## bare monoclinic HfO2(-111), surface Hf atom (bonded to 5 O, and to 2 F of the adsorbate; 0.8 Å below the adsorbate-free surface's top heavy atom) beside reacted WF6 (split into F5W (on Hf and O) and F (on Hf)), coverage 0.76 per nm²
HSE06 ΔSCF on r2SCAN+rVV10 geometries results
remark: its lab check passed, but had no case like this; other products may be lower; less sure for a transition metal in a compound
EB(Hf 4f7/2) − EB(substrate Hf 4f7/2): 0.65 eV

## HCHO adsorbed on the Co/Si-terminated CoSi2(110) surface
rev-vdW-DF2 results
remark: this method missed its lab check on binding energies
harmonic-oscillator adsorption free energy at 10 Pa, 200 °C: -0.64 eV
harmonic-oscillator adsorption free energy at 10 Pa, 300 °C: -0.38 eV
harmonic-oscillator adsorption free energy at 10 Pa, 400 °C: -0.12 eV

## aqueous cleavage of the Si-O bond of Si(OCH3)2(CH2OC(O)(C(CH3)(=CH2)))-OCH3 by OH⁻, 3 further explicit waters, etchant at 1 mol/L, associative path
LC-ωPBE-D3(BJ)/SMD//B3LYP-D4 results
remark: this method missed its lab check
effective activation Gibbs energy at 25 °C (maximum rise above the lowest preceding minimum, reactants included): 63.1 kJ/mol
base-10 logarithm of the per-bond Eyring rate in s⁻¹ at 25 °C and an etchant concentration of 1 mol L⁻¹: 1.7

## reaction [Zr(OH)4(H2O)2] + HF ⇌ [ZrF(OH)3(H2O)2] + H2O in aqueous solution
ωB97M-V/SMD//B3LYP-D4 with no outer waters results
remark: not checked against measurements, and ωB97M-V/SMD's mean absolute error on binding constants is 8.1 log units
log K value for the reaction at 25 °C: 11.6
ΔG°_rxn(25 °C): -66.2 kJ/mol

## silanol-terminated SiO2 (α-cristobalite, (101) face) with 4.9 single ≡Si–OH sites per nm², Hf atom (in C12H14Hf; bonded to 10 C, and to O of the surface) of the adsorbed product of the step O-Hf(MeCp)2(OMe)* + H → O-Hf(MeCp)2* + MeOH (earlier: Hf(MeCp)2Me(OMe) binds at O-H and loses Me as CH4), coverage 0.61 per nm²
r2SCAN ΔSCF on r2SCAN+rVV10 geometries results
remark: its lab check passed, but had no case like this; its calibration, in a metal, may not carry over; the product may have lower forms; about the mean of a spin-split line; less sure for a transition metal in a compound
Hf 4f7/2 core-electron binding energy (CEBE) from the adsorbate-free substrate's vacuum level on a scale anchored to one measured line: 20.75 eV

## SiO2 on Si0.75Ge0.25(110) biaxially strained to the Si lattice constant, Ge atom (bonded to 4 Si at 2.38 to 2.40 Å; 8.5 Å into the Si0.75Ge0.25 from the interface) in a stack
HSE06 ΔSCF results
remark: atoms' shifts narrowly missed their lab check; one small model of the interface
Ge 2p core-electron binding energy shift (ΔCEBE), with the Si0.75Ge0.25 interior average set to zero: 0.00 eV

## amorphous Al2O3 with 7.2 OH per nm², reaction O-[C3H9Si]* + AlMe2(OiPr) → O-AlMe(OiPr)* + [C3H9Si]Me (AlMe2(OiPr) = isopropoxodimethylaluminium) at a full inhibitor layer of (dimethylamino)trimethylsilane (bound by SiMe3(NMe2) + H* → SiC3H9* + C2H7N; 2.7 per nm²), 1.11 nm² cell, gas at 10 Pa
transition-state theory on ωB97M-V//r2SCAN+rVV10 results
remark: not checked against measurements; one patch of a glass that a learned potential made; the slab has a lower form; with estimated vibrations
log10 of the surface reaction rate constant relative to the adsorbed state, k in s⁻¹, T = 250 °C: -1.9

## amorphous Si3N4 surface with 4.3 NH2 nm⁻² and 4.3 NH nm⁻², reaction NH2* + iPrOH → OiPr* + NH3 (iPrOH = isopropanol), 1.16 nm² cell, gas at 10 Pa
transition-state theory on optB88-vdW//r2SCAN+rVV10 results
remark: r2SCAN+rVV10 missed its lab check on sticking probabilities; its edge-sharing tetrahedra may be unusually reactive; one patch of a glass that a learned potential made; the slab has a lower form; with estimated vibrations
log10(net TOF / s⁻¹) at 150 °C, without competing reactions: -7.8
log10(net TOF / s⁻¹) at 250 °C, without competing reactions: -6.5
log10(net TOF / s⁻¹) at 350 °C, without competing reactions: -5.6
log10(net TOF / s⁻¹) at 450 °C, without competing reactions: -4.9

## clean Ge(001)-(2×1), reaction SiH3Cl(g) → SiH2Cl* + H* (dissociative adsorption) at the two atoms of one dimer (bare Ge and bare Ge), 2.56 nm² cell
transition-state theory on rev-vdW-DF2//r2SCAN+rVV10 results
remark: r2SCAN+rVV10 missed its lab check on barriers
log10 of the number of barrier crossings per second per free site from the gas at 1 Torr, 300 °C: -0.6
log10 of the number of barrier crossings per second per free site from the gas at 1 Torr, 400 °C: -0.2
log10 of the number of barrier crossings per second per free site from the gas at 1 Torr, 500 °C: 0.1
log10(k/s⁻¹) from the adsorbed state at 300 °C: 7.7
log10(k/s⁻¹) from the adsorbed state at 400 °C: 8.3
log10(k/s⁻¹) from the adsorbed state at 500 °C: 8.8

## amorphous InGaZnO4 of low density (5.53 g/cm³), O atom (bonded to 3 In and 1 Ga at 1.84 to 2.61 Å), defect-free, quenched sample 5
r2SCAN with semicore states results
remark: such values missed their lab check; a learned potential made the glass
¹⁷O quadrupole coupling constant (C_Q): 3.58 MHz

## Si(100)-(2×1):H,NH2 with one of each on every dimer and all NH2 along the same edge of the row, Si atom (in C3H9Si; bonded to 3 C, and to N of the surface) of the adsorbed product of the step N-H* + SiMe3(NMe2) → N-SiMe3* + HNMe2, coverage 0.85 per nm²
PBEsol ΔSCF on r2SCAN+rVV10 geometries results
remark: its lab check passed, but had no case like this; the product may have lower forms
Si 2p3/2 core-electron binding energy (CEBE) from the adsorbate-free substrate's vacuum level on a scale anchored to one measured line: 104.74 eV
EB(Si 2p3/2) − EB(substrate Si 2p3/2): 1.36 eV

## H2O* + F* → HF* + OH* on Al-terminated θ-CuAl2(001)
rev-vdW-DF2 results
O-H bond length in the transition state (breaking bond): 2.31 Å
TS H···F distance (bond formation): 0.94 Å
ν_imag of the transition state (magnitude, slab frozen): 275 1/cm
Q_ads^TS (Bader, net): -1.01 e
ZPE difference between transition state and initial state: -0.05 eV

## gas-phase oxidative addition of Si2H6 to MoBr4 to form Mo(SiH3)2Br4
ωB97X-D3(BJ) results
Si–Si distance of the broken bond in the product: 2.93 Å
Mayer bond order of the broken Si–Si bond in the product: 0.10
Mo–Si internuclear separation for the product's new bond: 2.55 Å
Mayer bond order of the new Mo-Si bond in the product: 0.81
partial charge on the product's molybdenum atom (Hirshfeld scheme): 0.43 e

## Ru (P63/mmc, No. 194), exchange of a solute Re atom with a neighboring Ru vacancy, 2.64 Å jump with fractional vector 0.33, 0.67, 0.5
r²SCAN results
remark: not checked against measurements
migration barrier: 2.39 eV

## LaIr3Ge2 (P6/mmm, No. 191), r2SCAN structure
LAK + Boltzmann transport with a constant mean free path results
remark: the same calculation in r2SCAN missed its lab check; so anisotropic that a polycrystal's value can lie far from the mean
low-field ordinary Hall constant at 295 K for a field applied along the a direction (positive if hole-like): 2.69 ×10⁻¹⁰ m³/C
low-field ordinary Hall coefficient RH at 295 K for B ∥ c: -12.5 ×10⁻¹⁰ m³/C
orientation-averaged normal Hall coefficient at 295 K (low field, negative for n-type conduction): -2.38 ×10⁻¹⁰ m³/C

## carbon substituting for a single silicon atom 0.6 Å beneath the nickel-terminated (100) surface of delta-Ni2Si, axes b < a < c
rev-vdW-DF2 results
signed vertical distance of C above the clean slab's top atoms: -0.25 Å
off-site displacement of C: 0.50 Å
C–Ni nearest-neighbour distance: 1.90 Å
Bader charge on C: -0.70 e
max. host atom displacement: 0.57 Å

## the reaction TaCl5* → TaCl4* + Cl* on Si-terminated TaSi2(10-12)
harmonic transition-state theory on optB88-vdW//rev-vdW-DF2 results
remark: the same calculation in rev-vdW-DF2 missed its lab check on barriers
log10(kf/s⁻¹) at 200 °C: 10.3
log10(kf/s⁻¹) at 300 °C: 10.8
log10(kf/s⁻¹) at 400 °C: 11.1
log10 of the reverse rate constant in s⁻¹ at 300 °C, per site at unit coverages: 6.8
log10 of the reactive sticking coefficient at 300 °C: 0.0

## SiClI2* on Si-terminated TiSi2(021) (C49 phase, cell with a < c < b)
rev-vdW-DF2 results
remark: the surface itself rearranges; an adsorbate has partly split
minimum Si-Si bond length between adsorbate and surface: 2.34 Å
d_min(Si–Ti), adsorbate Si to surface Ti: 2.57 Å
d_min(I–Ti), adsorbate I to surface Ti: 2.78 Å
d_min(I–Si), adsorbate I to surface Si: 2.64 Å
Cl-Si bond length of the adsorbed species: 2.10 Å
d_max(Si-I) within the adsorbate: 3.07 Å

## bare TiN(100), tetrakis(dimethylamido)molybdenum adsorbed on a full inhibitor layer of acetylacetone (enol) (bound by Hacac → C5H7O2* + ½ H2; 3.4 per nm²), 1.78 nm² cell
r2SCAN+rVV10 results
remark: not checked against measurements; its electronic state is in doubt
energy change on adsorption of the intact molecule (negative if bound): -0.56 eV

## V_O–H complex near the a-Al2O3/a-InGaZnO4 interface, 6.6 Å into the amorphous InGaZnO4 from interface 2
HISS results
remark: one site in one model; shallow levels aren't counted; the passivant doesn't stay bonded at the defect; includes a wider rearrangement of the stack
thermodynamically stable charge state with EF at the valence band maximum of amorphous InGaZnO4: 3 e
equilibrium charge state at EF = EC in a-InGaZnO4: 1 e

## ZnF2 (110), reaction Zn* + 2 F* + H2(g) → Zn vacancy + ZnHF(g) + HF(g) at a top Zn atom (originally bonded to 5 F), 1.65 nm² cell
r2SCAN+rVV10 results
remark: this method missed its lab check on which materials etch
overall reaction energy, normalised to the number of atoms removed: 4.28 eV

## gaseous c-C4H2F4⁻, doublet, anion of: 3,3,4,4-tetrafluorocyclobutene
ωB97X-D3(BJ) results
E_ZPE: 1.391 eV

## a-In-Ga-O (cation ratio In:Ga = 1:5), O atom (bonded to 1 In and 3 Ga; to 1 In and 2 Ga without the defect; 3.07 Å from the defect) at an O vacancy holding two H (charge +2; as one H on metal and a hydroxyl; the missing O was bonded to 3 Ga; nearest metals Ga at 2.0 Å, Ga at 2.2 Å, Ga at 2.6 Å, Ga at 3.2 Å and Ga at 3.4 Å)
r²SCAN results
remark: not checked against measurements; a learned potential made the glass; without the cell's charged background, about 0.2 eV higher per unit of positive charge; with the core hole its sign may differ
O 1s BE shift (initial state only) vs. mean O BE of the defect-free film: 0.22 eV
initial-state oxygen 1s core-electron binding energy minus that of the same atom without the defect: 0.54 eV

## gas-phase dissociation tmeda → CH2NMe2 + CH2NMe2, parent molecule: tetramethylethylenediamine
r2SCAN-D4//ωB97X-D3(BJ) results
remark: not checked against measurements
0 K bond dissociation energy: 2.66 eV

## amorphous phase of In-Ga-Zn-O with 2:2:1 cation stoichiometry, O atom (bonded to 2 In, 1 Ga and 1 Zn at 2.04 to 2.15 Å), defect-free, quenched sample 1
LAK on r2SCAN geometries results
remark: such values missed their lab check; a learned potential made the glass; the sign means little, as η is near 1
¹⁷O quadrupole coupling constant (C_Q): 3.02 MHz

## Al at the Σ9 (114)[1-10] symmetric tilt grain boundary in bcc Mo, substituting on the most compressed Mo site, one solute atom per 0.84 nm²
r²SCAN results
remark: this method missed its lab check
energy of the segregated solute minus that of the solute on a substitutional site in bulk Mo: -0.46 eV

## the reactant complex of the gas-phase protolysis BCl3 + N2H4 → BCl2NHNH2 + HCl, singlet
ωB97X-D3(BJ) results
ΔS(298 K, 1 bar) relative to separated reactants: -164.5 J/(mol K)
Hirshfeld fragment charge (first reactant): -0.40 e

## amorphous In-Ga-Zn oxide (In:Ga:Zn = 3:1:2), O atom (bonded to 2 In, 1 Ga and 1 Zn; 3.43 Å from the defect) at an O vacancy (charge 0; the missing O was bonded to 3 In; nearest metals In at 1.3 Å, In at 1.9 Å, In at 2.6 Å, In at 3.6 Å and Zn at 3.8 Å)
HSE06 on r2SCAN geometries results
remark: such values missed their lab check; a learned potential made the glass
¹⁷O quadrupole coupling constant (C_Q): -3.98 MHz

## bare Mo(110) as against amorphous SiO2 with 4.1 × 10¹⁴ OH/cm², initial uptake of Mo(CO)6 after the inhibitor butanal (100 Pa; a full layer wherever it stays), precursor at 10 Pa
transition-state theory on rev-vdW-DF2//r2SCAN+rVV10 (no better than guessing on published processes) results
remark: this method missed its lab check on sticking probabilities; first steps on ideal surfaces, not a film's selectivity; one patch of a glass that a learned potential made; the slab has a lower form; this approach missed its lab check on selectivity; uptake on Mo(110) may be too low
base-10 logarithm of the uptake rate on Mo(110) relative to SiO2 at 150 °C: -40.0
base-10 logarithm of the uptake rate on Mo(110) relative to SiO2 at 250 °C: -33.0
base-10 logarithm of the uptake rate on Mo(110) relative to SiO2 at 350 °C: -28.2

## OH-containing amorphous SiO2 (OH/Si molar ratio 1/6, cell composition Si36O75H6), reaction Si-O + NH3 → Si-NH2 + H-O of one molecule with one Si-O bond, at one 1.61 Å bond picked as typical, with the attacked Si bonded to 4 O, and the leaving O to 2 Si at an angle of 134° to the bond
PBE0-D3(BJ) on r2SCAN+rVV10 geometries results
remark: barely checked against measurements; the glass is a bond-switching model; probably about 0.2 eV too low, to judge by coupled cluster on molecules
transition-state energy relative to the gas-phase molecule and pristine glass: 1.85 eV
energy barrier relative to the most stable pre-reaction complex at the bond: 2.22 eV

## substitutional Cu on W sites at the WSi2(110)/TiN(111) interface (tetragonal WSi2, Ti-terminated TiN), most stable site, one solute atom per 0.71 nm², matched at 4:9 surface cells, rotated by 0.2°, TiN strained by 1.2% and 0.4%
r²SCAN results
remark: an idealized interface, with no sites tried inside the TiN
closest Cu-Si separation at the solute atom: 2.32 Å
closest Cu-Ti separation at the solute atom: 2.62 Å
closest Cu-W separation at the solute atom: 2.95 Å
Cu solute charge from Bader analysis: -0.45 e
m_Hirshfeld of the Cu solute: 0.00 μ_B
Voronoi volume of the Cu solute: 13.4 Å³

## a single Rh adatom on W(110), unreacted with the surface
GGA-PBEsol results
remark: the same calculation in r2SCAN+rVV10 missed its lab check
adatom binding energy Eb, free-atom reference (positive = bound): 7.09 eV